First-principles data

ZnCu$_4$La$_5$ (P4/mmm) by r²SCAN -> length of lattice vector a 3.660 Å, lattice parameter c 18.45 Å, ρ 6.814 g/cm³, mean nearest-neighbor separation 3.166 Å, shortest nearest-neighbor distance 3.156 Å
Al$_3$In$_3$P$_4$Sb$_2$ (P1), point defect O$_{\mathrm{i}}^{0}$, 24 atoms/cell by mBJ -> theoretical widest gap in the density of states around E$_F$ 0.729 eV, theoretical electronic gap between occupied and empty levels 0.729 eV
La$_4$Cd$_3$Ge (P4/mmm) by r²SCAN -> cell volume per atom 29.3 Å³ per atom
wurtzite indium antimonide (P6$_3$mc), point defect Cd$_{\mathrm{In}}$, doped with 12.5% cadmium by HSE -> theoretical widest gap in the density of states around E$_F$ 0.259 eV, theoretical electronic gap between occupied and empty levels 0.000 eV; vs measured: undoped InSb (cubic, F-43m): band gap = 0.18 eV (300 K)
InPd$_2$Ag$_4$Sb (Immm) by r²SCAN -> average distance between Pd and its 10 nearest neighbours 2.888 Å
ZrMnZn2Cu2 (Imm2) by PET-OMat-S (machine-learned potential) -> bulk modulus B$_0$ 105 GPa
Sc$_4$CSe$_3$ (Cmmm), point defect V$_{\mathrm{Sc}}^{0}$ (13-fold site), 32-site supercell, all Δμ = 0 relative to the elemental phases by r²SCAN -> energy of formation 3.06 eV
Zr$_4$CSb$_2$As (11$\bar{2}$0) (P$\bar{3}$m1), film 7.2 angstroms in thickness by r²SCAN -> mean nearest-neighbor separation 2.528 Å, separation of the film's two opposite outermost atomic planes 6.294 Å, shortest nearest-neighbor distance 2.192 Å